At the r²SCAN+rVV10 level, SiCl4 adsorbed on fluorinated hexagonal La2O3(0001), with 15.0 F per nm² (not dissociated, surface concentration 0.83E14 cm-2) (remark: not checked against measurements; one of several forms of this termination; the surface is metastable, as it has a lower form) shows a binding energy to the surface (negative if bound) of -0.61 eV.
At the rev-vdW-DF2//r²SCAN+rVV10 level, octafluorocyclobutane adsorbed on bare β-Ga2O3(010) (coverage 0.73 per nm², intact) (remark: not checked against measurements; the surface is metastable, as it has a lower form) shows a binding energy to the surface (negative if bound) of -0.40 eV.
At the optB88-vdW//rev-vdW-DF2 level, CH3C(O)CHO adsorbed on Cu(111) (remark: the same calculation in rev-vdW-DF2 missed its lab check) shows a ΔE_ads (negative for stable adsorption) of -1.17 eV and a formation energy E_f with respect to gaseous CH₄, H₂O and H₂ of 3.70 eV.
According to RPBE-D3//r²SCAN+rVV10, HfCp(NMe2)3 adsorbed on Ge(100)-(2×1), with one H on each dimer atom (coverage 0.78 per nm², intact) (remark: not checked against measurements) has a binding energy to the surface (negative if bound) of -0.63 eV.
According to RPBE//rev-vdW-DF2, H₂O(ads) on NiSi(111) with Ni/Si termination (remark: the same calculation in rev-vdW-DF2 missed its lab check) has a ΔE_ads (negative for stable adsorption) of -0.21 eV.
At the r²SCAN+rVV10//rev-vdW-DF2 level, adsorbed MoOCl₄ on Si-terminated Mo₃Si(110) (remark: the same calculation in rev-vdW-DF2 missed its lab check) shows a ΔE_ads (negative for stable adsorption) of -3.67 eV and an E_form using solid Mo and HCl, H₂O and H₂ gases as references of -4.36 eV.
At the ωB97M-V//r²SCAN+rVV10 level, Ta(NMe2)5 adsorbed on bare monoclinic HfO2(-111) (not dissociated, surface concentration 0.76E14 cm-2) (remark: not checked against measurements; partly dissociated, with a bond stretched by over 18%) shows a binding energy to the surface (negative if bound) of -2.93 eV.
According to HSE06-D3//r²SCAN+rVV10, NH₂ on the chlorinated rutile TiO₂(110) surface carrying 2.6 terminal and 2.6 bridging Cl atoms per nm² (not dissociated, surface concentration 0.87E14 cm-2) (remark: not checked against measurements; depends on the slab's thickness) has a binding energy to the surface (negative if bound) of -1.48 eV.